First-principles data

Mn$_2$MoB$_4$ (Immm, No. 71) | DFT (r2SCAN) | largest atomic magnetic moment 2.21 μ_B | saturation magnetization 0.83 T | unsigned degree of spin polarisation at E$_F$ 23 % | energetic preference for ferromagnetism over the lowest-lying alternative ordering 13 meV per magnetic atom
Mo3Fe (Pm-3n) | DFT (PBEsol) | largest atomic magnetic moment 1.74 μ_B | saturation magnetization 0.39 T | unsigned degree of spin polarisation at E$_F$ 18 % | energetic preference for ferromagnetism over the lowest-lying alternative ordering 7 meV per magnetic atom